Simulation summary

Rb2WOCl5 (I4mm), -0.75% uniaxial strain along [001] by DFT-HSE06 -> DOS within ~0.2 eV of E$_{F}$ 0.436 states/eV per atom
TlNa$_{2}$PSe$_{4}$ (I$\bar{4}$2m), at 4 GPa by PET-OMat-S (machine-learned potential) (remark: without LO-TO splitting) -> top zone-centre optical mode 419 cm^-1
Mg$_{2}$Pb$_{5}$S$_{5}$Se$_{2}$ (R3m) by DFT-r2SCAN (remark: without LO-TO splitting) -> top zone-centre optical mode 297 cm^-1
Ga$_{5}$IrTi (P4/mmm) by DFT-HSE06 -> enthalpy of formation -0.45 eV/atom
orthorhombic beryllium silicon nitride (Pna2$_{1}$), at 10 GPa by DFT-r2SCAN -> a-axis length 4.909 Å, b-axis length 5.664 Å, unit-cell edge length c 4.611 Å, crystal density 3.373 g/cm^3, ⟨d$_{NN}$⟩ 1.723 Å, minimum first-shell distance around Be 1.732 Å [measured: BeSiN2 (Pna21): a = 2.869, c = 4.668 Å (mean value; basic cell, superstructure ignored, on the paper's own axes); BeSiN2 (Pna21) at ambient pressure: density 3.24 g/cm³ (298 K, X-ray)]
TiTa2B4 (Immm) by DFT (LDA) -> enthalpy of formation -0.97 eV/atom
AlB$_{2}$P$_{2}$As (I$\bar{4}$m2), -1% (001) biaxial strain by HSEsol -> theoretical smallest direct gap 1.434 eV
ordered Cd$_{0.5}$Zn$_{0.5}$S$_{0.75}$Te$_{0.25}$ (P3m1), cell parameters taken from Mg$_{2}$Zn$_{2}$S$_{3}$Te by DFT-r2SCAN (remark: without LO-TO splitting) -> top zone-centre optical mode 344 cm^-1